First-principles data

CaMgCd2Cl8 (space group P2/m)
functional: HSE06@PBE
calculated lowest direct bandgap: 5.133 eV

LuAlHfO5 (space group Amm2), pressurized to 6 GPa
functional: AM05
calculated lowest direct bandgap: 3.704 eV

rutile MgF2, biaxially strained by +0.8% in the (001) plane
functional: GW (G₀W₀@PBE)
calculated lowest direct bandgap: 11.06 eV
lab value: unstrained MgF2 (P42/mnm): band gap = 12.2 eV

MgPbZr2S6 (space group Pmm2), biaxially strained by +1% in the (100) plane
functional: HSE06@PBE
remark: doubtful: the cells may differ in a second way, such as a distortion that only some of them made, so their differences needn't come from the stated change
calculated lowest direct bandgap: 2.864 eV

Pb2HfZrO6 (space group P4/mmm)
functional: PBE0@PBE
calculated lowest direct bandgap: 4.197 eV

TiO2 (space group I41/amd), lattice fixed to that of HfO2
functional: GW (G₀W₀@PBEsol)
calculated lowest direct bandgap: 3.370 eV
lab value: unstrained TiO2 (anatase, I41/amd): smallest direct gap = 3.5 eV

LiNbO3 (space group C2/m), biaxially strained by -0.75% in the (010) plane
functional: PBE
calculated lowest direct bandgap: 3.753 eV
lab value: unstrained LiNbO3 (R3c): smallest direct gap = 4.0 eV (single crystal, 298 K, direct transition)

CaSrTi2O6 (space group Pmm2)
functional: PBEsol
calculated lowest direct bandgap: 2.238 eV

ordered Hf0.5Ti0.5O2 (space group P-4m2)
functional: WC
calculated lowest direct bandgap: 2.422 eV

Sc3InAl3N7 (space group I4mm), under +6.75% shear between [110] and [001]
functional: PBE
calculated lowest direct bandgap: 0.302 eV

RbKTe3 (space group Cmc21)
functional: PBEsol
calculated lowest direct bandgap: 0.524 eV

Cu2GaAlO4 (space group P-3m1), +1.2% biaxial strain in the (10-10) plane
functional: B3LYP
calculated lowest direct bandgap: 4.352 eV